DFT results

With PBEsol, we obtain for MoW3N8 (P-6m2) a volume of 9.4 Å³ per atom.